DFT results

1. TaMoN2 (Pmn21): PBEsol E_f -0.59 eV per atom
2. Ba2LuAsO6 (Fm-3m): vdW-DF2 E_f -2.83 eV per atom
3. MgCdPd₃Si (R3m, #160): HSE06 E_f -0.73 eV per atom
4. zirconium monosilicide (ZrSi) (Fm-3m, #225): LDA (remark: doubtful: it includes the strain energy of another functional's geometry) E_f -0.74 eV per atom [experiment: ZrSi (phase not stated): formation enthalpy = -149.5 kJ/mol]
5. V4InGa (C2/m): HSE06 E_f -0.13 eV per atom
6. NbVW (P3m1, #156): RPA@r2SCAN E_f -0.01 eV per atom
7. Cu2Al (P21/m): PET-OMAD-S (machine-learned potential) E_f -0.18 eV per atom [experiment: Cu2Al (phase not stated): formation enthalpy = -16.5 kcal/mol (298 K)]
8. Cs2HgSnTe4 (I-42m): LDA E_f -0.59 eV per atom
9. Na₅CuSb₂ (R-3m, #166): PBEsol E_f -0.32 eV per atom
10. Sn3Si5 (I-42m): RPA@r2SCAN E_f 0.12 eV per atom
11. Au₅AgZn (P4/mmm, #123): PBEsol+D3(BJ) (remark: doubtful: it includes the strain energy of another functional's geometry) E_f -0.01 eV per atom
12. Mg₃Pb₃Se₅Te (P3m1, #156): PET-OMAD-S (machine-learned potential) E_f -0.70 eV per atom